Computed values

Pd₂CuIn intermetallic (#123); r2SCAN+SOC; density of states within about 0.4 eV of the Fermi level 0.238 states/eV per atom